At the r2SCAN on HSE06 geometries level, chromium at the titanium position (CrTi) in rutile titanium(IV) oxide (charge 0, spin 1, about C2 symmetry, nucleus: Cr with 6 O at 1.76 to 2.08 Å, part of the defect and with the most spin) (remark: transition-metal guests' couplings missed their lab check; the orbital term is left out, and may be large; in a test radical the isotropic part was over 25% off the all-electron value) shows a chromium-53 anisotropic hyperfine coupling T (A∥ = a$_{iso}$ + 2T) of -8.56 MHz.